Simulation summary

Crystal, Symmetry, System, Method, Magnetic moment of Si (in the lowest state) [μB], Relaxation volume (in the lowest state) [Å³], Shortest Si-Hf distance (in the lowest state) [Å]
C1 Hf1, #225, "Si diffusion via vacancies, substituting for C, as a complex with a vacant C site", DFT-r2SCAN, 0, 12.3, 2.46